Computed values

TlCu3O2 [C2/m] was studied in r2SCAN+U, where its ΔEf equals -0.58 eV per atom.

Within DFT-r2SCAN, KMo3Te3 [#176] is found to have a ΔEf of -0.59 eV per atom.

In5Ta5O4(CN2)F20 [#6] (spin-paired calculation) was studied in DFT-HSE06, where its ΔEf equals -2.63 eV per atom.

Within DFT-r2SCAN, HfTaN2 [#194] is found to have a ΔEf of -1.48 eV per atom.

Cu2In3Ga [#115] was studied in DFT-r2SCAN, where its ΔEf equals -0.06 eV per atom.

Within r2SCAN+U, AlVO4 [#35] is found to have a ΔEf of -2.74 eV per atom.

Mg16Cr3S19 [I4/mmm] was studied in DFT-r2SCAN, where its ΔEf equals -1.55 eV per atom.

Within r2SCANh, Cs4TlZr7Ti4Nb7O42 [#1] is found to have a ΔEf of -3.13 eV per atom.

HgGeS [P21/m] was studied in r2SCAN+rVV10, where its ΔEf equals -0.12 eV per atom.

ReGaGe [P4/nmm] was studied in r2SCAN+rVV10, where its ΔEf equals -0.07 eV per atom.

Within r2SCAN+rVV10, Cs2CdGeO4 [#29] is found to have a ΔEf of -1.79 eV per atom.

Bi5Ga4O11 [#26] was studied in r2SCAN+rVV10, where its ΔEf equals -1.52 eV per atom.

SnSbSeSF [C2/m] was studied in HSE06+D3, where its ΔEf equals -0.90 eV per atom.

Zr2Rh2GeTe [P-4m2] was studied in DFT-PBEsol, where its ΔEf equals -0.92 eV per atom.

Within DFT-r2SCAN, La6AgIn3Te14 [P3] is found to have a ΔEf of -1.31 eV per atom.

In experiments on SbBr3 (orthorhombic), the formation enthalpy is -260 kJ/mol (293 K). SbBr3 [#167] was studied in DFT-r2SCAN, where its ΔEf equals -0.62 eV per atom.

Within r2SCAN+rVV10, Bi2SnS4 [#166] is found to have a ΔEf of -0.42 eV per atom.

Experiment gives PtI2 (phase not stated) a formation enthalpy of -17 kJ/mol (298.15 K). PtI2 [#58] was studied in DFT-r2SCAN, where its ΔEf equals -0.18 eV per atom.

Pt4InBi3 [#187] was studied in DFT-r2SCAN, where its ΔEf equals -0.36 eV per atom.

PbHfSe3 [Pnma] was studied in r2SCAN+rVV10, where its ΔEf equals -1.18 eV per atom.

Within r2SCANh, NaTaWO6 [#143] is found to have a ΔEf of -2.58 eV per atom.

IrSn2 [#225] was studied in r2SCAN+rVV10, where its ΔEf equals -0.32 eV per atom.

Within DFT-r2SCAN, Co17Al15 [#123] is found to have a ΔEf of -0.49 eV per atom.

In experiments on CaCO3 (R-3c), the formation enthalpy is -1207.6 kJ/mol (298 K). Within DFT-r2SCAN, CaCO3 [#9] is found to have a ΔEf of -2.43 eV per atom.

Within DFT-r2SCAN, Sr3RuO5 [P4/mmm] is found to have a ΔEf of -2.48 eV per atom.

Within DFT-HSE06, CsMgAlP2 [#66] is found to have a ΔEf of -0.79 eV per atom.

Within HSE06+D3, MgAs2Cl2 [#166] is found to have a ΔEf of -1.23 eV per atom.

Within DFT-r2SCAN, Ni2Te [#62] is found to have a ΔEf of -0.05 eV per atom.

Ti2Ta3Ge3 [P63/mcm] was studied in DFT-r2SCAN, where its ΔEf equals -0.52 eV per atom.

Within DFT-r2SCAN, NdNbO4 [#15] is found to have a ΔEf of -3.40 eV per atom.

Within DFT-r2SCAN, Ni2(SeO3)ClF [#19] is found to have a ΔEf of -1.21 eV per atom.

MgTi2N3 [#70] was studied in DFT-r2SCAN, where its ΔEf equals -1.70 eV per atom.